r2SCAN meta-GGA gives a Ga atom (with a share of the trapped electrons; neighbours O at 1.88, 1.89 and 1.92 Å; nearest metal In at 2.74 Å; 1.74 Å from the defect) at an O vacancy (charge 0; the missing O was bonded to 1 In, 1 Ga and 2 Zn; nearest metals In at 1.7 Å, Ga at 1.7 Å, Zn at 2.4 Å, Zn at 2.8 Å and In at 3.6 Å) in amorphous InGaZnO4 (remark: such values missed their lab check; a learned potential made the glass) a ⁷¹Ga quadrupole coupling constant (C_Q) of -20.2 MHz and an asymmetry ηQ of the quadrupole coupling tensor of 0.89.